Computed values

r2SCAN+rVV10 predicts that K2PoS2Ti (Cmcm) has an electron effective mass me* along the c direction of 0.33 m_0, an effective electron mass in the a direction of 5.3 m_0 and a me* along b of 10 m_0.

r2SCAN shifted to the HSE06 gap gives CaO6SrTiZr (F-43m) a n(0) of 2.08, an ion-clamped dielectric constant of 4.33, a n(589 nm) of 2.14, an Abbe value of 27, a lowest photon energy with direct absorption coefficient α_dir ≥ 1 μm⁻¹ of 4.43 eV and a calculated absorption onset relative to the band gap of 0.42 eV.